Q: What does r2SCAN+rVV10 give for Fm-3m YP(100) on P6/mmm ScB2(11-20)?
A: The W<sub>sep</sub> is 1.70 J/m2, the shortest film–substrate distance is 2.00 Å and the contact potential difference V<sub>CPD</sub> is 0.257 eV.

Task: estimate the r2SCAN+rVV10 result for Cu<sub>3</sub>VSe<sub>4</sub>(100) with a NbIr(110) overlayer (remark: this method failed a lab check: work of separation).
Answer: W<sub>sep</sub> 2.02 J/m2

Q: What does r2SCAN+rVV10 give for InS(010) with a ScNiSb(110) overlayer?
A: The W<sub>sep</sub> is 1.48 J/m2, the shortest film–substrate distance is 2.27 Å and the interface dipole Δ is -1.34 eV.

Task: estimate the r2SCAN+rVV10 result for Nb(110) with a WP<sub>2</sub>(010) overlayer, coincidence cell 3.
Answer: W<sub>sep</sub> 3.24 J/m2, shortest film–substrate distance 2.37 Å and contact potential difference V<sub>CPD</sub> 0.399 eV

Q: What does r2SCAN+rVV10 give for Cu<sub>2</sub>ZnSiTe<sub>4</sub>(001) with a SrTiO<sub>3</sub>(100) overlayer?
A: The W<sub>sep</sub> is 0.715 J/m2, the shortest film–substrate distance is 1.92 Å and the interface dipole Δ is -2.27 eV.

Q: What does r2SCAN+rVV10 give for tetragonal PbTiO<sub>3</sub>(100) with a CsH(100) overlayer?
A: The W<sub>sep</sub> is 1.30 J/m2, the shortest film–substrate distance is 1.86 Å and the interface dipole Δ is -1.78 eV.

Q: What does r2SCAN+rVV10 give for P6/mmm YbSi2(11-20) on P4/ncc Sr3SiO5(101) (remark: this method failed a lab check: work of separation)?
A: The W<sub>sep</sub> is 1.20 J/m2.

Task: estimate the r2SCAN+rVV10 result for P63/mmc LaSeF(10-14) on Fm-3m CaSe(100), fit 2.
Answer: W<sub>sep</sub> 0.681 J/m2, shortest film–substrate distance 2.24 Å and interface dipole Δ -0.109 eV

Q: What does r2SCAN+rVV10 give for AgYTe<sub>2</sub>(100) with a RbO(011) overlayer?
A: The W<sub>sep</sub> is 0.284 J/m2, the shortest film–substrate distance is 3.68 Å and the interface dipole Δ is -2.72 eV.

Q: What does r2SCAN+rVV10 give for cubic GaN(111)A with a MgO<sub>2</sub>H<sub>2</sub>(0001) overlayer?
A: The W<sub>sep</sub> is 0.778 J/m2, the shortest film–substrate distance is 1.89 Å and the interface dipole Δ is -2.65 eV.

Q: What does r2SCAN+rVV10 give for YAg(110) with a Pt(111) overlayer?
A: The W<sub>sep</sub> is 4.30 J/m2, the shortest film–substrate distance is 2.60 Å and the contact potential difference V<sub>CPD</sub> is 2.43 eV.

Task: estimate the r2SCAN+rVV10 result for CdF<sub>2</sub>(111) with a Rh(111) overlayer (remark: this method failed a lab check: a work of adhesion's change between two substrates).
Answer: W<sub>sep</sub> 0.960 J/m2, interfacial work of adhesion (bounded above by 2γ of the metal) 0.958 J/m2 and equilibrium contact angle 130 degrees

Q: What does r2SCAN+rVV10 give for WSe<sub>2</sub>(0001) with a ZnSe(100) overlayer, coincidence cell 2?
A: The W<sub>sep</sub> is 0.318 J/m2, the shortest film–substrate distance is 2.91 Å and the interface dipole Δ is 0.503 eV.

Task: estimate the r2SCAN+rVV10 result for baddeleyite-type HfO<sub>2</sub>(−111) with a Rh(001) overlayer (remark: this method failed a lab check: a work of adhesion's change between two substrates).
Answer: W<sub>sep</sub> 1.63 J/m2, interfacial work of adhesion (bounded above by 2γ of the metal) 1.63 J/m2 and equilibrium contact angle 118 degrees

Task: estimate the r2SCAN+rVV10 result for Na<sub>3</sub>P(0001) with a CaMg<sub>2</sub>As<sub>2</sub>(10-11) overlayer, coincidence cell 3.
Answer: W<sub>sep</sub> 0.795 J/m2, shortest film–substrate distance 2.48 Å and interface dipole Δ 1.08 eV

Q: What does r2SCAN+rVV10 give for Ge(100) with an orthorhombic SrZrO<sub>3</sub>(010) overlayer?
A: The W<sub>sep</sub> is 1.17 J/m2, the shortest film–substrate distance is 1.86 Å and the interface dipole Δ is -1.05 eV.